Q: What does r²SCAN give for La on Hf's site in a stack of amorphous HfO₂ between TiN(001) electrodes with 5.2 more O per nm² (2.9 Å from the electrode's outer plane at interface 1, at a site bonded to 1 N + 7 O, 8.6×10¹³ per cm²) (remark: one site in one model; includes a wider rearrangement of the stack; not checked against measurements)?
A: The ΔE_form (Fermi level of the electrode, dhcp La and hcp Hf reference phases) is -0.10 eV.